Computed values

When the (110) surface of SrScCuSeTe2 (Cmcm) (11.9 Å film) is calculated with PET-OMat-S (machine-learned potential), the surface energy is 0.4 J/m2. We ran r²SCAN on Ti2NiAs (P2_1/m) and found that its lattice constant a is 4.994 Å, its lattice constant b is 3.565 Å, its lattice constant c is 7.087 Å, its density is 6.418 g/cm³, its mean distance to the nearest neighbour is 2.447 Å and its β of the conventional cell is 109.8 °. We ran r²SCAN on the (110) Nb4Ru5Zn surface (P4/mmm) (8.9 Å thin film) and found that its work function is 4.5 eV. When the (11-20) surface of Ba3Au (R-3m) (13.8 Å film) is calculated with HSE, the work function is 2.4 eV. When Ir7Co (Fm-3m) is calculated with PBEsol+DMFT, the largest lasting moment of a d shell in the paramagnet is 0.717 μB and the largest instantaneous moment of a d shell is 1.569 μB. When a sheet of Hf2Ti2SnS10 is calculated with HISS, the theoretical widest gap near the Fermi level is 1.900 eV and the theoretical gap between filled and empty levels is 1.900 eV. We ran r²SCAN on a Ba-for-K substitution (site 2 of 2) in K4Zr5O12 (P-3m1) (1 of 8 replaced) and found that its substitution energy is -0.6 eV. We ran r²SCAN on a Rh-for-In substitution in Cu3Au-type Pt3In (1 of 8 replaced) (remark: doubtful) and found that its substitution energy is 2.3 eV.